DFT results

With DFT-PBEsol, we obtain for the (11-20) surface of NiZnInBi (space group P3m1) (6.4 Å film) a near-Fermi-level density of states (DOS, window half-width ≈ 0.2 eV) of 0.650 states/eV per atom.
With DFT-PBEsol, we obtain for the (10-10) surface of Ta5NbN6 (space group P-62m) (9.0 Å film) a near-Fermi-level density of states (DOS, window half-width ≈ 0.2 eV) of 0.460 states/eV per atom.
With r²SCAN+D4, we obtain for SrAlSi (space group P-6m2, no. 187) a near-Fermi-level density of states (DOS, window half-width ≈ 0.2 eV) of 0.387 states/eV per atom and an avg. Fermi velocity vF of 6.010 10⁵ m/s.
Calculations on TiS2 (space group P-3m1, no. 164) with PBE+D3(BJ) yield a near-Fermi-level density of states (DOS, window half-width ≈ 0.2 eV) of 0.181 states/eV per atom and an avg. Fermi velocity vF of 3.363 10⁵ m/s.
Calculations on a (10-10) surface slab of PdTe2 (film thickness ~10 Å) with DFT-PBE (remark: doubtful) yield a near-Fermi-level density of states (DOS, window half-width ≈ 0.2 eV) of 0.272 states/eV per atom.
With DFT-r2SCAN, we obtain for the WMoO4 (010) surface (space group Cmmm, no. 65) (slab thickness = 10.5 Å) a near-Fermi-level density of states (DOS, window half-width ≈ 0.2 eV) of 0.325 states/eV per atom.
Calculations on the LiCrRu2 (110) surface (space group Fm-3m, no. 225) (slab thickness = 4.1 Å) with DFT-r2SCAN (remark: doubtful) yield a near-Fermi-level density of states (DOS, window half-width ≈ 0.2 eV) of 1.148 states/eV per atom.
Calculations on the Hf2TiC3 (001) surface (space group Immm, no. 71) (slab thickness = 14.3 Å) with DFT-PBEsol yield a near-Fermi-level density of states (DOS, window half-width ≈ 0.2 eV) of 0.271 states/eV per atom.
With DFT-PBEsol, we obtain for the hcp Cu (0001) surface (space group P63/mmc, no. 194) (slab thickness = 10.3 Å) a near-Fermi-level density of states (DOS, window half-width ≈ 0.2 eV) of 0.356 states/eV per atom.
With DFT-PBE, we obtain for the RuO2 (001) surface (space group P42/mnm, no. 136) (slab thickness = 15.5 Å) a near-Fermi-level density of states (DOS, window half-width ≈ 0.2 eV) of 0.477 states/eV per atom.
With WC, we obtain for the L12 Fe3Ni (111) surface (slab thickness = 8.0 Å) a near-Fermi-level density of states (DOS, window half-width ≈ 0.2 eV) of 1.149 states/eV per atom, a spin polarisation near the Fermi level of -53.22 % and a maximum local spin moment of 2.688 Bohr magnetons.
With DFT (LDA), we obtain for L12 MnNi3 (space group Pm-3m) a near-Fermi-level density of states (DOS, window half-width ≈ 0.2 eV) of 1.049 states/eV per atom, an avg. Fermi velocity vF of 2.580 10⁵ m/s, a spin polarisation near the Fermi level of 4.15 % and a maximum local spin moment of 3.299 Bohr magnetons. Experiment gives it an ordered moment of 3.15 μB (for Mn, atomically ordered alloy, approximate value).
Calculations on the MoReS2Te2 (110) surface (space group Imm2, no. 44) (slab thickness = 15.0 Å) with DFT-PBEsol yield a near-Fermi-level density of states (DOS, window half-width ≈ 0.2 eV) of 0.313 states/eV per atom.
Calculations on the CrMoCN (11-20) surface (space group P3m1, no. 156) (slab thickness = 8.4 Å) with DFT-PBEsol (remark: doubtful) yield a near-Fermi-level density of states (DOS, window half-width ≈ 0.2 eV) of 0.535 states/eV per atom.
With DFT-r2SCAN, we obtain for the TiTaSi4 (100) surface (space group C2/m, no. 12) (slab thickness = 20.4 Å) a near-Fermi-level density of states (DOS, window half-width ≈ 0.2 eV) of 0.509 states/eV per atom.
With DFT-PBEsol, we obtain for Pt5NiGe3Si (space group Amm2) a near-Fermi-level density of states (DOS, window half-width ≈ 0.2 eV) of 0.407 states/eV per atom.
With rSCAN, we obtain for NiAuSn2 (space group P-3m1, no. 164) a near-Fermi-level density of states (DOS, window half-width ≈ 0.2 eV) of 0.445 states/eV per atom and an avg. Fermi velocity vF of 7.513 10⁵ m/s.
With DFT-PBEsol, we obtain for the (010) surface of TiSi (space group Cmmm) (8.2 Å film) a near-Fermi-level density of states (DOS, window half-width ≈ 0.2 eV) of 0.852 states/eV per atom.
With optB88-vdW, we obtain for the Ti2NbCN2 (10-10) surface (space group P-3m1, no. 164) (slab thickness = 5.3 Å) a near-Fermi-level density of states (DOS, window half-width ≈ 0.2 eV) of 0.801 states/eV per atom.
Calculations on the NbTa (100) surface (space group Cmmm, no. 65) (slab thickness = 8.2 Å) with DFT-PBE yield a near-Fermi-level density of states (DOS, window half-width ≈ 0.2 eV) of 0.898 states/eV per atom.
Calculations on the (001) surface of alpha-MoSi2 (space group I4/mmm) (7.8 Å film) with DFT-PBEsol yield a near-Fermi-level density of states (DOS, window half-width ≈ 0.2 eV) of 0.513 states/eV per atom.
Calculations on the Mo (110) surface (slab thickness = 4.5 Å) with revPBE yield a near-Fermi-level density of states (DOS, window half-width ≈ 0.2 eV) of 1.054 states/eV per atom.
Calculations on Ti (space group P6/mmm, no. 191) with DFT-PBEsol yield a near-Fermi-level density of states (DOS, window half-width ≈ 0.2 eV) of 0.960 states/eV per atom and an avg. Fermi velocity vF of 2.349 10⁵ m/s.
Calculations on the RuCoSi2 (110) surface (space group P4/mmm, no. 123) (slab thickness = 8.1 Å) with DFT-PBEsol yield a near-Fermi-level density of states (DOS, window half-width ≈ 0.2 eV) of 0.393 states/eV per atom.